We ran rev-vdW-DF2//r²SCAN+rVV10 on HNMe2 adsorbed on bare AlN(10-10) (coverage 1.08 per nm², intact) (remark: not checked against measurements) and found that its ΔE_ads (negative means binding) is -2.11 eV.